Simulation summary

formula, symmetry, method, unsigned quadrupole coupling constant (QCC) of Ga [MHz], highest pure quadrupole resonance frequency of gallium [MHz]
Au4ZnGa, Cmc21, r2SCAN meta-GGA, 29.7, 16.8